Calculated properties

AcO (P3m1); r2SCAN+rVV10; density: 8.79 g/cm³; energy above competing phases: 55 meV/atom; cohesive energy: 6.34 eV/atom; states at Fermi level: 0.13 per eV per atom
MnNi12Ge2Si10 (Pmmm); r2SCAN; density: 6.41 g/cm³; energy above competing phases: 56 meV/atom; cohesive energy: 4.94 eV/atom; states at Fermi level: 0.31 per eV per atom
OsP4Si2 (No. 1); r2SCAN; density: 5.37 g/cm³; energy above competing phases: 5 meV/atom; cohesive energy: 4.83 eV/atom
Rb2GdThO3N (Pm); r2SCAN+rVV10; density: 6.91 g/cm³; energy above competing phases: 62 meV/atom; cohesive energy: 5.73 eV/atom
Ho4Si3B8 (P4/mbm); r2SCAN; density: 7.08 g/cm³; energy above competing phases: 104 meV/atom; states at Fermi level: 0.25 per eV per atom
PtSnTe (No. 61); r2SCAN+rVV10; density: 10.39 g/cm³; cohesive energy: 4.60 eV/atom
La3SbTe3 (P213); r2SCAN+rVV10; density: 6.79 g/cm³; energy above competing phases: -17 meV/atom; cohesive energy: 5.09 eV/atom
samarium oxycarbonate (No. 60); r2SCAN; density: 6.23 g/cm³; energy above competing phases: 41 meV/atom
Ba2MgZn3As4 (P42/mcm); r2SCAN+rVV10; density: 5.66 g/cm³; energy above competing phases: 25 meV/atom; cohesive energy: 3.25 eV/atom
Al2Cu3O6Sc (No. 193); r2SCAN; density: 4.94 g/cm³; cohesive energy: 5.68 eV/atom
Ni3Cd2Ga2 (I4/mmm); r2SCAN; density: 9.15 g/cm³; energy above competing phases: 43 meV/atom; cohesive energy: 3.33 eV/atom; states at Fermi level: 0.40 per eV per atom
CaFe2Pt (No. 63); r2SCAN; density: 7.96 g/cm³; energy above competing phases: 180 meV/atom; cohesive energy: 4.58 eV/atom; states at Fermi level: 0.70 per eV per atom